When Co6Pd in I4/mmm is calculated with N12, the calculated electronic band gap is 0.0 eV.
We ran WC on a (110) slab of ordered TiIn0.5Al0.5 in P4/mmm, tetragonal (film thickness 6.1 Å) and found that its calculated electronic band gap is 0.0 eV.